{"formula": "ZrPdNi2Si4 (zirconium palladium nickel silicide)", "sg": "Pm", "xc": "LDA", "theoretical band gap [eV]": 0.00}